LAK on r2SCAN geometries predicts that a Ga atom (bonded to 4 O at 1.78 to 1.88 Å) in amorphous Ga2O3 (defect-free, quenched sample 3) (remark: such values missed their lab check; a learned potential made the glass; the sign means little, as η is near 1) has a ⁷¹Ga quadrupole coupling constant (C_Q) of 17.2 MHz.
optB88-vdW//r2SCAN+rVV10 predicts that the reaction Mo(CO)6 → Mo(CO)5* + CO* at a full inhibitor layer of trichloro(propyl)silane (bound by Si(nPr)Cl3 → SiC3H7* + 3 Cl*; 1.3 per nm²) on pristine W(110) (surface cell area 1.48 nm²) (remark: not checked against measurements; the inhibitors move aside, over an unknown barrier) has an adsorbed-product state energy with respect to the isolated reactants of -2.88 eV.
HSE06 ΔSCF on r2SCAN geometries gives an O atom (neighbours Ga at 1.85 Å (which has 4 O), Zn at 1.92 Å (4 O), In at 2.14 Å (5 O), Zn at 2.42 Å (3 O); 2.54 Å from the defect) at an O vacancy (charge 0; the missing O was bonded to 1 Ga and 2 Zn; nearest metals Zn at 1.7 Å, Ga at 1.9 Å, Zn at 2.5 Å, Zn at 3.3 Å and Ga at 3.8 Å) in amorphous InGaZnO4 of low density (5.53 g/cm³) (remark: not checked against measurements; a learned potential made the glass; it may ionize in a larger cell) a ΔBE(O 1s) relative to the O mean in the defect-free film of 0.20 eV.
r2SCAN meta-GGA predicts that the Σ35 (513)[11-2] symmetric tilt grain boundary in diamond-cubic Ge (remark: from thin grains and few k-points, so it can be tenths of an eV off) has an EHO − E_VBM(bulk) of -0.08 eV and a lowest unoccupied level relative to the bulk conduction band minimum of 0.36 eV.